Simulation summary

compound	symmetry	system	functional	remark	result
RuNi2Al3	P-3m1	-	HSE06	-	density of states within about 0.4 eV of the Fermi energy 0.376 states/eV per atom
KSnH	Ama2	(100) surface, 7.0 Å film	HSE06	-	CBM depth below vacuum 1.41 eV
Ni3AgSn2Sb	Cm	(010) surface, 10.3 Å film	GAM	-	electron work function 4.33 eV
orthorhombic CaPtPdGa5 intermetallic	Imm2	(010) face, 11.0 Å thick film	r²SCAN	-	density of states within about 0.2 eV of the Fermi energy 0.429 states/eV per atom
monoclinic FeTaTe3 (iron tantalum telluride)	P21/m	nanosheet, 1L	rev-vdW-DF2	-	density of states within about 0.2 eV of the Fermi energy 0.399 states/eV per atom; largest on-site spin moment 1.962 Bohr magnetons
tetragonal PtCu6 intermetallic	I4/mmm	(101) face, 8.0 Å thick film	HSE06	doubtful: it includes the strain energy of another functional's geometry	surface energy per unit area 1.62 J/m²
hexagonal Co3PdNi2 intermetallic	P-6m2	(11-20) face, 7.6 Å thick film	r2SCAN+rVV10	-	density of states within about 0.2 eV of the Fermi energy 0.940 states/eV per atom; spin polarization around the Fermi energy -66.81 %; largest on-site spin moment 2.197 Bohr magnetons
trigonal Mg3PdGa2Al3 intermetallic	P31m	neutral vacant magnesium site (Va_Mg), supercell size: 27 atoms	r²SCAN	-	density of states within about 0.4 eV of the Fermi energy 0.353 states/eV per atom
orthorhombic Sr2SnO4 (strontium tin oxide)	Cmce	(110) face, 10.4 Å thick film	r2SCAN+D3(BJ)	-	E_vac − E_VBM 5.31 eV
Ca2MgCu2	P-3m1	neutral N interstitial, 30-atom cell, from the pure elements	LDA	doubtful: it includes the strain energy of another functional's geometry	ΔE_f -1.96 eV
YSc2GaN	P4/mmm	neutral Y-on-Sc antisite, 30-atom cell, from the pure elements	LDA	doubtful: it includes the strain energy of another functional's geometry	ΔE_f 0.17 eV
rhombohedral GaTa4TeSe3S4	R3m	-	r²SCAN	-	density of states within about 0.4 eV of the Fermi energy 0.277 states/eV per atom
GeS	-	sheet	r²SCAN	-	calculated largest spacing between adjacent energy levels near the Fermi level 2.821 eV; calculated energy gap between occupied and unoccupied states 2.821 eV
Ca2Mg2Cu intermetallic	-	slab model of the (11-20) surface, approximately 8 Å thick, indexed in the ordered unit cell, with Li on the outermost Ca sites	PBEsol	-	mean NN distance 2.740 Å; z_max − z_min of the atomic positions 5.052 Å; substituent–host NN distance in the slab 2.838 Å
rhombohedral AuCrTe2 (gold chromium telluride)	R-3m	-	LDA	-	net magnetization 0.76 μ_B/atom
tetragonal CaPdGa2Ge (calcium palladium gallium germanide)	I4mm	-	MACE-MPA-0 (machine-learned potential)	-	polycrystalline shear modulus in the Voigt-Reuss-Hill approximation 20.39 GPa; VRH Young's modulus 54.73 GPa; elastic constant C11 70.36 GPa; elastic constant C12 37.66 GPa; elastic constant C13 56.40 GPa; elastic constant C33 113.9 GPa
Y8Ge3TeSe4	R-3m	S substituting for Se (site 1 of 2), 1 in 8	PBEsol	-	density of states within about 0.4 eV of the Fermi energy 0.268 states/eV per atom
monoclinic SrCa3Zn intermetallic	Cm	(010) face, 6.2 Å thick film	HSE06	-	electron work function 2.81 eV
monoclinic Cd7SSe2Te4	Cm	neutral vacant cadmium site (Va_Cd) (site 4 of 7), supercell size: 28 atoms	SCAN0	doubtful: the run may have ended in a false, metastable or unconverged electronic or spin state	calculated largest spacing between adjacent energy levels near the Fermi level 1.554 eV; net magnetic moment of the simulation cell (spin only) 0.499 Bohr magnetons; largest on-site spin moment 0.168 Bohr magnetons
tetragonal HfNbSn intermetallic	I4/mmm	-	BEEF-vdW	-	density of states within about 0.2 eV of the Fermi energy 0.520 states/eV per atom
Mg3V2O8	Cmce	W substituting for V, 1 in 4	AM05+U	-	net magnetic moment of the simulation cell (spin only) 1 Bohr magnetons; largest on-site spin moment 0.966 Bohr magnetons
Ta6W5Mo	Immm	(010) surface, 13.6 Å film	r²SCAN	-	surface energy per unit area 3.08 J/m²
MgCd2Zn2S5	Imm2	-	HSE06	-	calculated band gap 2.75 eV
hexagonal CoCuSn3 intermetallic	P63mc	-	MACE-MPA-0 (machine-learned potential)	-	enthalpy of formation -0.03 eV atom⁻¹